Computed values

formula  space group  method  remark  energy of formation [eV/atom]
monoclinic AuMnS2  C2/c, monoclinic  DFT (PBEsol)  -  -0.40
rhombohedral NaBiSTe  R3m, rhombohedral  optPBE-vdW  -  -0.72
orthorhombic ScInS3  Cmc2_1, orthorhombic  DFT (LDA)  -  -1.33
tetragonal La3ZrIr2Rh2  P4mm, tetragonal  DFT (r2SCAN)  -  -0.71
triclinic C24H15F6O8PS8  P-1, triclinic  SevenNet-l3i5+D3(BJ) (machine-learned potential)  -  -0.52
monoclinic Sc2Bi2Sb2S9  Cm, monoclinic  optB88-vdW  doubtful: it includes the strain energy of another functional's geometry  -1.11
tetragonal HgCdTeSe  P4/mmm, tetragonal  DFT (r2SCAN)  -  -0.28
orthorhombic TaAg  Cmme, orthorhombic  RPA@r²SCAN  -  0.14